DFT results

InAlN2 (indium aluminum nitride) [P3m1], uniaxial [1-100] strain of +1.5% by PBEsol (remark: doubtful) → mean electronic relative permittivity 6.425, long-wavelength refractive index (mean over directions) 2.535
Pd-Au compound PdAu3 [C2/m], +0.8% equibiaxial strain in (100) by SevenNet-l3i5 (machine-learned potential) → energy relative to the unstrained cell 0.966 meV/atom, mean in-plane stress, positive in tension 1.083 GPa
LaIrSi3 [I4mm], -2% biaxial strain in the (001) plane by r²SCAN → strain normal to the (001) plane 1.440 %
CsAu3O2 (cesium gold oxide) [P-3m1], -1.5% equibiaxial strain in (10-10) by HSE06@PBE → calculated smallest direct gap 2.864 eV
InSbTe3, two-dimensional crystal by PBE (remark: doubtful) → ionization potential 4.83 eV
VWSSe3 [P3m1] by PBE+D3(BJ) → density of states within about 0.2 eV of the Fermi level 0.229 states/eV per atom, spin polarisation near the Fermi level -21.94 %, largest spin moment on one atom 0.827 μB
TiV4Si3 (titanium vanadium silicide) [I4/mcm], +2.4% biaxial strain parallel to (001), zero out-of-plane strain by PBE → energy relative to the unstrained cell 20.42 meV/atom, mean in-plane stress, positive in tension 9.882 GPa
HfV4C3 (hafnium vanadium carbide) [P63/mmc], under 5 GPa pressure by GFN1-xTB (tight binding) (remark: doubtful: it relaxed to a cell whose proportions differ from the given one's by over 8%) → volume 10.5 Å³ per atom
Na4Li2MnO4 (sodium lithium manganese oxide) [P42/nmc] by PBE+U → formation energy -1.71 eV per atom
NaBiO2 (sodium bismuth oxide) [P4mm] by PBE+D3(BJ) → mean electron effective mass 0.32 electron masses
W3MoSe8 (tungsten molybdenum selenide) [Pmm2], +3% equibiaxial strain in (010) by optB88-vdW → mean electron effective mass 0.62 electron masses
Ba2ZrTiO6 (barium zirconium titanium oxide) [Pmm2] by SevenNet-0+D3(BJ) (machine-learned potential) → volume 14.0 Å³ per atom